Calculated properties

## orthorhombic IrRhRuTa (Pmmm, no. 47)
r²SCAN results
electronic DOS at the Fermi energy: 0.70 per eV per atom